{"compound": "amorphous SiO2 slab bearing 4.1 OH per square nanometer of surface", "system": "band of the skeletal bend at CH bonded to two C and Hf (mixed with the skeletal bend at Hf bonded to five C, N and two O; bend of CH bonded to two C and Hf; 2 modes per cell) at the reacting site before the step O-H* + (O)2Hf(C5H5)(NMe2)* → (O)3Hf(C5H5)* + HNMe2 (earlier: HfCp(NMe2)3 binds at O-H and loses NMe2 as HNMe2, then the grafted group loses NMe2 as HNMe2 to another O-H), slab model with a cell area of 1.5 nm²", "method": "DFT (PBEsol)", "remark": "such values missed their lab check in r2SCAN+rVV10; one small patch, and a learned potential made the glass", "intensity-weighted band center in the harmonic approximation [cm^-1]": 828}